DFT results

| compound | space group | case | method | isomer shift against a source in SmPd3 (Gd) [mm/s] | quadrupole coupling (Gd) [mm/s] | field gradient Vzz (Gd) [×10²¹ V/m²] | field gradient's asymmetry (Gd) |
|---|---|---|---|---|---|---|---|
| Rb3GdSb2O6 | P-3m1 | 155Gd Mössbauer spectrum | r2SCAN meta-GGA | 0.55 | -0.99 | -2.25 | 0.00 |
| GdRh<sub>2</sub>Si<sub>2</sub> | I4/mmm | 155Gd Mössbauer spectroscopy | r2SCAN meta-GGA | 0.51 | -2.87 | -6.53 | 0.00 |